ferroelectric lithium tantalate (R3c), vanadium incorporated on the tantalum sublattice by DFT-r2SCAN => Bader charge of the V atom (defect charge +4) 2.30 e, Bader charge of the V atom (defect charge +3) 2.32 e, Bader charge of the V atom (defect charge +2) 2.34 e, Bader charge of the V atom (defect charge 0) 2.37 e, Bader charge of the V atom (defect charge -1) 2.22 e, Bader charge of the V atom (defect charge -2) 1.98 e